Within PBEsol (partly with r²SCAN force constants) + T-matrix, the Li_Zn defect in wurtzite ZnO (defect charge of -1) (remark: not checked against measurements; the defect's scattering is probably a little low; a charged defect's resonance can depend on the cell's size) is found to have a lowest resonant phonon-scattering frequency (sharp or broad, from the scattering phase shifts) of 5.3 THz.
Within r²SCAN, V_Ga near the interface of pseudomorphic Al₀.₅Ga₀.₅N on GaN(0001) (4.1 Å into the Al0.5Ga0.5N from interface 1, the Ga face, (0001), of GaN against Al0.5Ga0.5N, at a site bonded to 4 N, Fermi level at the VBM of GaN, against α-Ga) (remark: one site in one model; the defect moves or rebonds away from this site; not checked against measurements) is found to have a formation energy (charge +3) of 7.67 eV and a formation energy (charge +2) of 8.07 eV.
polar orthorhombic (Pca21) HfO2 with Si on 3.12% of the cation sites and Ce on 3.12% of the cation sites (stress-free, one quasi-random Hf30SiCeO64 cell, lowest unconstrained path found for polarization reversal in 32 formula units) was studied in HSE06 on r²SCAN+rVV10 geometries (remark: not checked against measurements; the saddle is unconfirmed), where its switching barrier equals 19.8 meV per formula unit.
the reaction Ni(CH3N(CH3)CH2CHN(CH3)CH3)Cl2* → NiCl2* + CH3N(CH3)CH2CHN(CH3)CH3* on Ni/Si-terminated NiSi(010) (axes b < a < c) was studied in RPBE//rev-vdW-DF2 (remark: may include a sideways shift of the top layer, which this method favours; further bonds break past the saddle), where its activation barrier from the adsorbed reactant equals 0.02 eV.
The band of the rock of SiH2 bonded to two Ge (one mode per cell) at the reacting site before the step Cl* + H* → HCl(g) (with both atoms from the first of two neighbouring top atoms that aren't dimerised (SiH-Cl and SiH-H); each site atom also has an outer H) on otherwise H-covered Ge(001)-2×1 whose top layer is Si (computational cell 2.6 nm² in area) was studied in r²SCAN+rVV10 (remark: not checked against measurements), where its infrared intensity (per cell, field normal to the surface) equals 0.0 km/mol.
the reaction Co(acac)3* → Co(CH3C(O)CHC(CH2)O)(acac)2* + H* on Co/Si-terminated CoSi(100) precovered with 1.9 N(CH3)2 per nm² (1.56 nm² cell, acac: acetylacetonate) was studied in RPBE//rev-vdW-DF2, where its energy of the transition state less that on the clean surface, both relative to the gas equals 1.38 eV.
near-interface Ga_Si in an a-SiO₂/a-InGaZnO₄ stack (at a depth of 0.3 Å in amorphous SiO₂ from interface 2, 4-fold coordinated by O) was studied in r²SCAN (remark: one site in one model; the same calculation in HSE06 missed its lab check), where its transition level above valence band of amorphous InGaZnO4 (0/-1) equals 0.09 eV.
Within harmonic transition-state theory on RPBE//rev-vdW-DF2, H-H bond scission in adsorbed H₂ to give 2 H* on Mo(321) precovered by 7.2 Cl nm⁻² (slab area 1.11 × 10⁻¹⁴ cm² per cell) is found to have a log10 of the forward rate constant in s⁻¹ (200 °C) of 11.8, a log10 of the forward rate constant in s⁻¹ (300 °C) of 12.0, a log10 of the forward rate constant in s⁻¹ (400 °C) of 12.1, a log10 of the backward rate constant in s⁻¹ (300 °C, per site at unit coverages) of 7.0 and a log10 of the reaction probability per collision from the gas (300 °C, if the layer doesn't block it) of -2.6.
the reaction AlH3(N(CH3)3)* → AlH3* + N(CH3)3* on Al-terminated Al3Ti(110) precovered with 3.6 N(CH3)2 per nm² (slab area 1.4 × 10⁻¹⁴ cm² per cell) was studied in harmonic transition-state theory on RPBE//rev-vdW-DF2 (remark: an adsorbed state may be short-lived; it may split as it lands; getting through the layer probably has a higher barrier; no saddle, as the path falls straight to the products; may be too fast, as any rise to the separated fragments isn't counted; the reactant is unbound in this method, so this means little), where its log10 of the forward rate constant in s⁻¹ (200 °C) equals 4.9, its log10 of the forward rate constant in s⁻¹ (300 °C) equals 5.9 and its log10 of the forward rate constant in s⁻¹ (400 °C) equals 6.6.
Within rev-vdW-DF2, the band of the antisymmetric deformation of CH3 bonded to Si (4 modes per cell) at the reacting site after the step O-H* + O-SiMe2(NMe2)* → (O)2SiMe2* + HNMe2 (earlier: SiMe2(NMe2)2 binds at O-H and loses NMe2 as HNMe2) on hydroxylated α-Al2O3(0001), with 15.3 bridging OH per nm² (1.4 nm² cell) (remark: such values missed their lab check in r2SCAN+rVV10; the product may have lower forms) is found to have a harmonic wavenumber (intensity-weighted mean) of 1397 cm-1.
inward diffusion of F at the Ni-terminated δ-Ni2Si(100) surface (axes b < a < c, the most weakly bound atom of an adsorbed layer of 9.6 F atoms/nm² (5 per cell), with the others left on the surface, from its most stable site on the surface to that up to 2.15 Å deep) was studied in BEEF-vdW on rescaled rev-vdW-DF2 geometries (remark: not checked against measurements; the layer reconstructs the surface, and other reconstructions may be lower; metastable, as a structure with another adatom moved lies lower; the saddle leads to a state with another adatom moved), where its overall barrier (without zero-point energy) equals 2.68 eV.
the AbC AbC-stacked HfSSe/ZrS₂ heterobilayer with HfSSe on top, ordered Se-Hf-S from the bottom (stacking written from the bottom layer up, anion sites capitalized, lattice mismatch fully accommodated by strain) was studied in LDA (remark: not checked against measurements), where its valence band maximum relative to the vacuum above equals -5.799 eV and its conduction band minimum relative to the vacuum above equals -5.481 eV.
The Si_Hf–Si_Hf complex in zircon-type HfSiO₄ (charge +2, spin 1, about C1 symmetry, nucleus: O with 1 Si at 1.70 Å and 1 Hf at 2.36 Å, with the most spin) was studied in HSE06, where its principal ¹⁷O hyperfine value (smallest in size) equals 44.2 MHz, its principal ¹⁷O hyperfine value (middle in size) equals 46.6 MHz, its principal ¹⁷O hyperfine value (largest in size) equals -151 MHz and its core-polarization part of the isotropic ¹⁷O hyperfine coupling equals 55.5 MHz.
Within PBE0-D3(BJ)//ωB97X-D3(BJ), the gas-phase ligand exchange Co(EtCp)2 + AlH3 → CoH(EtCp) + AlH2(EtCp) (remark: not checked against measurements) is found to have a reaction enthalpy at 298 K of 65.3 kJ/mol.
The Sc_Hf–V_O complex in baddeleyite-type HfO₂ (oxygen site having 3 hafnium neighbours, mean distance 2.08 Å, excess of spin-up over spin-down worth 1 μB at charge 0 and 0 μB at charge -1, charge -1 relaxed to a metastable form) was studied in r²SCAN (remark: such energies were too low in their lab check), where its vertical photoionization energy (electron release from charge -1) equals 1.68 eV.
As on Si's site next to Zr on Si's site in α-quartz SiO2 [P3221] (net spin 1 μB at charge 0 and 0 μB at charge -1) was studied in r²SCAN (remark: one charge is never the lowest (negative U)), where its mass-weighted displacement ΔQ between the charge states (0/-1) equals 5.66 amu^½ Å and its largest displacement of an atom between the charge states (0/-1) equals 0.30 Å.
Within harmonic transition-state theory on RPBE//rev-vdW-DF2, the reaction Al(CH3CH(CH2)CH3)2(MeCp)* → Al(CH3CH(CH2)CH3)2* + (MeCp)* on Al-terminated D023-ZrAl3(110) is found to have a log10 of the backward rate constant in s⁻¹ (300 °C, per site at unit coverages) of 3.5 and a log10 of the reaction probability per collision from the gas (300 °C) of -11.4.
Within PBEsol on r²SCAN geometries, vacancy-mediated La diffusion in AlV₂C [P6₃/mmc, No. 194] (replacing aluminum, with an aluminum-site vacancy as its partner) (remark: the same calculation in r2SCAN missed its lab check; may not be converged with the cell's size; diffusion in real samples may be far faster) is found to have an activation energy of diffusion with equilibrium vacancies (against bulk Al) of 2.93 eV.
V_O with added N near the a-ZrO₂/a-Al₂O₃ interface (in the amorphous Al₂O₃, 0.1 Å away from interface 1) was studied in HSE06 (remark: one site in one model; the defect moves or rebonds away from this site; a lower structure may be missing; includes a wider rearrangement of the stack; not checked against measurements), where its passivation reaction energy (negative if exothermic) exchanging atoms with N2 molecules (Fermi level at mid-gap of amorphous ZrO2) equals 2.91 eV and its passivation reaction energy (negative if exothermic) from NH3, releasing 3/2 H2 (Fermi level at mid-gap of amorphous ZrO2) equals 4.02 eV.
Within RPBE//rev-vdW-DF2, the reaction H2* → 2 H* on Si-terminated IrSi(011) (axes b < a < c) precovered with 7.6 Si per nm² (slab area 1.57 × 10⁻¹⁴ cm² per cell) (remark: the clean surface was searched harder than the layer; the clean surface's value is doubtful; it binds differently on the clean surface) is found to have an energy of the transition state less that on the clean surface, both relative to the gas of -0.06 eV.
the gas-phase protolysis TiF4 + CH3SH → Ti(CH3S)F3 + HF was studied in CCSD(T)//ωB97X-D3(BJ) (remark: the same calculation in ωB97M-V missed its lab check on activation energies; its basis overbinds saddles with such heavy atoms, so the barrier is probably too low), where its activation enthalpy at 298 K (from separated reactants, singlet path) equals 72.1 kJ/mol.
Within GGA-PBEsol, the band of the Ga-O stretch of OH bonded to Ga (mixed with the motion of the slab's own bonds; the higher in wavenumber of 2 such; one mode per cell) at the reacting site after the step O-H* + AlMe3 → O-AlMe2* + CH4 on amorphous InGaZnO4 with 6.9 OH per nm² (1.2 nm² cell) (remark: one small patch, and a learned potential made the glass; the product may have lower forms) is found to have a mean length of the stretching bonds of 1.788 Å.
Within RPBE, Ti at the Σ5 (310)[001] symmetric tilt grain boundary in fcc Al (one solute atom per 1.01 nm²) (remark: the same calculation in r2SCAN missed its lab check; may depend on the cell's size) is found to have a segregation energy from a substitutional site in bulk Al (negative if bound) (most stable site) of -0.09 eV.
Within r²SCAN ΔSCF, an O atom (of a hydroxyl; neighbours Ga at 2.00 Å (which has 4 O), Zn at 2.01 Å (4 O), Ga at 2.19 Å (3 O); H at 1.008 Å; 1.01 Å from the defect) at interstitial H (charge -1; as a hydroxyl; nearest metals Ga at 2.5 Å, Zn at 2.5 Å, Ga at 2.5 Å, Ga at 2.7 Å and Ga at 2.8 Å) in amorphous Ga-Zn mixed oxide with a molar Ga-to-Zn ratio of 2:1 (remark: a learned potential made the glass; metals trap two of the electrons; without the cell's charged background, about 0.2 eV higher per unit of positive charge) is found to have a core-level O 1s binding-energy shift (relative to its element's mean in the defect-free film) of 1.29 eV.